Simulation summary

Crystal  System  Functional  Remark  Energy change on reactive adsorption of the gas-phase molecule (negative if exothermic) [eV]
HF adsorbed on the bare (110) facet of W  coverage 0.88 per nm², reacted: split into F (on W) and H (on W), 1 F-H bond opened  rev-vdW-DF2  the same calculation in r2SCAN+rVV10 missed its lab check; other products may be lower  -1.86
H<sub>2</sub>/(2×2)-O/Ir(111) with a quarter monolayer of fcc-site O  coverage 0.98 per nm², reacted: split into 2 × H (on Ir), 1 H-H bond opened  RPBE  not checked against measurements  -0.43